First-principles data

## Fe4Na3O8 [P-4]
r2SCAN+U results
calculated density: 3.42 g/cm^3
formation energy with respect to competing phases: 88 meV/atom

## MgPdS6Si2 [C2/m]
optB86b-vdW results
calculated density: 2.95 g/cm^3
formation energy with respect to competing phases: 69 meV/atom

## CdSe [Fm-3m]
r2SCAN+rVV10 results
calculated density: 7.03 g/cm^3
formation energy with respect to competing phases: 59 meV/atom
crystal binding energy relative to isolated atoms: 2.68 eV per atom
experimental value: CdSe (P63mc): cohesive energy 2.359 eV per atom (atomization energy per formula unit); CdSe (hexagonal, class 6mm, P63mc): density 5.68 g/cm³

## Ag3Mn2F7 [I4/mmm]
r2SCAN+U results
calculated density: 5.49 g/cm^3
formation energy with respect to competing phases: 97 meV/atom

## B4CHf3 [P63/mmc]
r2SCAN meta-GGA results
calculated density: 11.63 g/cm^3
formation energy with respect to competing phases: 30 meV/atom
crystal binding energy relative to isolated atoms: 7.48 eV per atom
DOS(EF): 0.10 per eV per atom

## RbMnCrSe2 [P3m1]
r2SCAN meta-GGA results
calculated density: 4.50 g/cm^3
formation energy with respect to competing phases: 106 meV/atom
crystal binding energy relative to isolated atoms: 3.42 eV per atom

## SrPtGe2As [I4mm]
r2SCAN meta-GGA results
calculated density: 8.01 g/cm^3
formation energy with respect to competing phases: 45 meV/atom
crystal binding energy relative to isolated atoms: 4.32 eV per atom
DOS(EF): 0.20 per eV per atom

## CuPtAsS2 [Cmc21]
DFT (PBE) results
calculated density: 7.37 g/cm^3
formation energy with respect to competing phases: -43 meV/atom
crystal binding energy relative to isolated atoms: 4.02 eV per atom
DOS(EF): 0.07 per eV per atom
experimental value: CuPtAsS2 (daomanite, Ama2): density 7.57 g/cm³